At the transition-state theory on HSE06-D3(BJ)//r2SCAN+rVV10 level, the etch step (*O)SiF3 + CF2(g) → SiF3-CF2-*O (CF2 inserting into the Si-O back bond; once the site has reacted with 2 HF) on fluorine-covered α-cristobalite SiO2(101) at 4.9 F atoms/nm² (1.63 nm² cell) (remark: r2SCAN+rVV10 missed its lab check on barriers) shows a log10 of the reaction rate per free site in s⁻¹ from the gas phase at 1 Torr and 25 °C of -9.9, a log10 of the reaction rate per free site in s⁻¹ from the gas phase at 1 Torr and 250 °C of -5.5, a log10 of the reaction rate per free site in s⁻¹ from the gas phase at 1 Torr and 600 °C of -3.0, a log10 of the elementary-step rate constant in s⁻¹ from the adsorbed state at T = 25 °C of -5.6, a log10 of the elementary-step rate constant in s⁻¹ from the adsorbed state at T = 250 °C of 1.4 and a log10 of the elementary-step rate constant in s⁻¹ from the adsorbed state at T = 600 °C of 5.1.
According to transition-state theory on rev-vdW-DF2//r2SCAN+rVV10, the reaction SiH4(g) + Cl* → H* + SiH3Cl(g) (exchange with a surface group; the two bonds swap partners) at a surface Si atom on Si(001)-(2×1):Cl (2.36 nm² cell) (remark: not checked against measurements) has a log10 of the reaction rate per free site in s⁻¹ from the gas at 1 Torr and 400 °C of -7.8, a log10 of the reaction rate per free site in s⁻¹ from the gas at 1 Torr and 600 °C of -5.2, a log10 of the reaction rate per free site in s⁻¹ from the gas at 1 Torr and 800 °C of -3.6 and a log10 of the reaction rate per free site in s⁻¹ from the gas at 1 Torr and 1000 °C of -2.5.